| Compound | Symmetry | Case | Functional | Remark | Result | measured |
|---|---|---|---|---|---|---|
| epsilon-Ag₃Sn(100) surface | - | t_film = 7.1 Å | PBE+D3 | - | E_vac − E_F 4.43 eV | - |
| HfSnSi₂O₈ | No. 42 | - | HSE06@PBE | - | calculated band-gap energy 5.31 eV | - |
| MnSe | No. 12 | neutral N at an interstitial site (Nᵢ), biaxially strained by +2% in the (11-20) plane, cell of 36 atoms | r2SCAN+rVV10 | doubtful: the moment doesn't fit the electron count, so bands are partly filled on this k-mesh | total spin moment m_s of the cell 0.542 Bohr magnetons; largest on-site spin moment 4.308 Bohr magnetons | - |
| Ti | - | film with its surfaces parallel to the (111) planes, thickness ≈ 14 Å, Mo substituted for the outermost Ti | DFT (PBE) | - | mean NN distance 2.846 Å; separation of the outermost nuclei along the surface normal 11.67 Å; distance from a substituted site to the nearest host atom in the film 2.843 Å | - |
| Cs₃CuS | No. 194 | - | SevenNet-l3i5 (machine-learned potential) | - | cell volume per atom 48.0 A^3/atom | - |
| In(001) surface | No. 220 | t_film = 3.9 Å | r2SCAN meta-GGA | - | E_surf 0.48 J/m2 | In (phase not stated): mean surface energy 0.674 J/m² (high temperature, printed temperature unit doubtful) |
| WSSe | - | substitutional Cr impurity at the W site (Cr_W) in a sheet, 14.3% Cr-doped | DFT (PBE) | doubtful | CBM depth below vacuum 3.57 eV | - |
| zinc-blende GaAs | F-43m | neutral Ga-on-As antisite, 32-atom cell, Ga-rich | DFT-LDA | doubtful: it includes the strain energy of another functional's geometry | formation energy 1.36 eV | - |
| Sc2InN3 | Immm | (001) surface, 14.5 Å film | DFT-LDA | - | CBM depth below vacuum 3.40 eV | - |
| WTe₂ | - | substitutional Nb impurity at the W site (Nb_W) in a sheet, 8.33% Nb-doped | DFT (PBEsol) | - | E_vac − E_F 4.49 eV | - |
| B27 TiSi | - | substitutional Sb impurity at the Si site (Sb_Si), 12.5% Sb-doped | DFT (PBE) | - | average DOS within approximately ±0.4 eV of the Fermi level 0.456 states/eV per atom | - |
| Cs₂FI | No. 127 | substitutional Se impurity at the I site (Se_I), substitution level 1/8 | DFT (PBEsol) | - | substitution energy 2.37 eV | - |
| BaSr₂Sn₃O₉ | No. 164 | - | HSE06@PBE | - | calculated band-gap energy 2.55 eV | - |
| PdTeSe | No. 12 | - | SevenNet-l3i5 (machine-learned potential) | - | cell volume per atom 22.9 A^3/atom | - |
| InCu2Sb | P-6m2 | (11-20) surface, 12.6 Å film | r2SCAN+rVV10 | - | average DOS within approximately ±0.2 eV of the Fermi level 0.343 states/eV per atom | - |
| ordered Ta₀.₅Nb₀.₅As | No. 44 | - | PET-MAD-S 1.6 (machine-learned potential) | - | minimum optical phonon frequency ω_min at the Γ point (imaginary modes negative) 129.1 cm^-1 | - |